When ordered In0.5Ga0.5Se (P1, triclinic) is calculated with r2SCAN+rVV10 (remark: doubtful: it includes the strain energy of another functional's geometry), the energy of mixing from InSe and GaSe in the C2/m structure is 15.76 meV/atom.